First-principles data

[DFT (PBEsol)] Mg₂SnSe₄ (Fd3̄m, no. 227), +1.6% biaxial strain in the (001) plane: strain energy per atom = 2.087 meV atom⁻¹, average in-plane normal stress (+ tensile, − compressive) = 0.896 GPa
[DFT (PBEsol)] Hf2FeCo6 (C2/m), +3% biaxial strain in the (010) plane, other dimensions held (remark: doubtful): strain energy per atom = 29.27 meV atom⁻¹
[PET-OMat-S (machine-learned potential)] MoN (P6₃/mmc, no. 194), +1.6% uniaxial strain along [1-100]: strain energy per atom = 3.654 meV atom⁻¹, uniaxial stress σ (positive in tension) = 7.200 GPa
[DFT (r2SCAN)] ordered Sn₀.₅Si₆.₅Pb (P4̄2m, no. 111), -2.4% biaxial strain in the (001) plane: strain energy per atom = 12.42 meV atom⁻¹, average in-plane normal stress (+ tensile, − compressive) = -3.730 GPa
[CHGNet 0.3.0+D3(BJ) (machine-learned potential)] SeO₂ (P2₁2₁2₁, no. 19), +2.4% shear strain between [100] and [001]: strain energy per atom = 0.356 meV atom⁻¹, shear stress σ_s = 0.324 GPa
[MEAM (force field)] SiC (P3m1, no. 156), +1% biaxial strain in the (11-20) plane: strain energy per atom = 3.069 meV atom⁻¹, average in-plane normal stress (+ tensile, − compressive) = 4.712 GPa
[BEEF-vdW] In6AlSb7 (R3m), -0.75% uniaxial strain along [1-100]: strain energy per atom = 0.299 meV atom⁻¹, uniaxial stress σ (positive in tension) = -0.359 GPa
[SevenNet-l3i5 (machine-learned potential)] ordered Na₀.₈Li₀.₂I (R3̄m, no. 166), +2% biaxial strain in the (11-20) plane, other dimensions held: strain energy per atom = 2.903 meV atom⁻¹, average in-plane normal stress (+ tensile, − compressive) = 0.665 GPa
[MACE-MPA-0 (machine-learned potential)] Pd2Pt2Al (I4/mmm), +2% uniaxial strain along [100]: strain energy per atom = 2.262 meV atom⁻¹, uniaxial stress σ (positive in tension) = 2.257 GPa
[PET-MAD-S 1.6 (machine-learned potential)] LuBiO₄ (P2₁/c, no. 14), +0.5% uniaxial strain along [001]: strain energy per atom = 0.198 meV atom⁻¹, uniaxial stress σ (positive in tension) = 0.946 GPa
[DFT (PBEsol)] Ga₂BPAs₂ (Imm2, no. 44), +3% biaxial strain in the (001) plane: strain energy per atom = 15.05 meV atom⁻¹, average in-plane normal stress (+ tensile, − compressive) = 4.372 GPa
[BEEF-vdW] NbCoCu4 (F-43m), +3% biaxial strain in the (001) plane, other dimensions held: strain energy per atom = 23.79 meV atom⁻¹, average in-plane normal stress (+ tensile, − compressive) = 9.399 GPa
[DFT (r2SCAN)] CdHg₃S₂Te₂ (R3m, no. 160), +2% uniaxial strain along [1-100]: strain energy per atom = 1.281 meV atom⁻¹, uniaxial stress σ (positive in tension) = 0.764 GPa
[SevenNet-0 (machine-learned potential)] Ti₂Ta₂Nb₂C₃ (C2/m, no. 12), +0.75% uniaxial strain along [100]: strain energy per atom = 0.361 meV atom⁻¹, uniaxial stress σ (positive in tension) = 1.104 GPa
[MACE-MPA-0 (machine-learned potential)] Mn3B4 (Immm), -1.6% biaxial strain in the (100) plane: strain energy per atom = 7.534 meV atom⁻¹, average in-plane normal stress (+ tensile, − compressive) = -10.11 GPa
[PET-OMat-S (machine-learned potential)] ZrTiVN₃ (P3m1, no. 156), +2.4% biaxial strain in the (0001) plane: strain energy per atom = 11.68 meV atom⁻¹, average in-plane normal stress (+ tensile, − compressive) = 7.857 GPa